According to r2SCAN+U, Cu3FeRh4O9 (P-6m2) has an energy above the lowest-energy combination of other phases of 16 meV per atom. According to DFT (r2SCAN), BaGa2MoS6 (Pc) has an energy above the lowest-energy combination of other phases of 50 meV per atom. According to r2SCAN+U, Mg10Mn2V3O15 (Cm) has an energy above the lowest-energy combination of other phases of 30 meV per atom. At the DFT (r2SCAN) level, Mg2TaO4 (P1) shows an energy above the lowest-energy combination of other phases of 85 meV per atom. At the DFT (r2SCAN) level, CrGe3 (Cmmm) shows an energy above the lowest-energy combination of other phases of 47 meV per atom and a density of states at the Fermi level of 0.10 per eV per atom. According to r2SCAN+rVV10, V2SiSe5 (P-1) has an energy above the lowest-energy combination of other phases of 57 meV per atom, an E_coh per atom of 4.29 eV/atom and a density of states at the Fermi level of 0.07 per eV per atom. At the DFT (r2SCAN) level, anatase-type ZrO2 shows an energy above the lowest-energy combination of other phases of 48 meV per atom. At the DFT (r2SCAN) level, MnFeIr (Imm2) (remark: with spin-orbit coupling) shows an energy above the lowest-energy combination of other phases of 103 meV per atom.